Simulation summary

Calculations on a chlorine-for-nitrogen substitution (Cl_N) in w-boron nitride (1 in 36) with r2SCAN+D4 yield a substitutional energy of 13.6 eV. Calculations on a cobalt-for-silver substitution (Co_Ag) in LaAgCdP2 (No. 156) (1 in 9) with r2SCAN+rVV10 yield a substitutional energy of 0.3 eV.